Simulation summary

formula, space group, system, method, result
YZr2Rh3, No. 123, -, r²SCAN, average volume per atom 19 Å³ per atom
Cd4S2SeTe, No. 160, -, r2SCAN0, calculated bandgap 1.7 eV
Mg4InSn, No. 123, -, PET-MAD-S 1.6 (machine-learned potential), C44 33.52 GPa; νH 0.219; polycrystalline longitudinal elastic wave velocity vl 4.681 km/s; S-wave velocity of the polycrystalline material 2.808 km/s; ΘD (elastic) 313.1 K
BaLaZn2Ge2, No. 164, -, HSE06, bulk modulus 57 GPa
Zn2Si, No. 225, -, HISS, highest Γ-point phonon frequency of the simulation cell 317.2 1/cm
WMo2, Fmmm, -, HSE06, mean density of states in a window of roughly ±0.4 eV centred on EF 0.420 states/eV per atom; highest Γ-point phonon frequency of the simulation cell 293.0 1/cm
LaScGa2, No. 123, [001] axis strained uniaxially by -0.5%, LDA, average volume per atom 21 Å³ per atom
TlFeB2O6, No. 148, with the lattice vectors of InFeB2O6, PBEsol+SOC, largest local spin magnetic moment μ_spin 4.017 μ_B; largest single-atom μ_orb (magnitude) 0.018 μ_B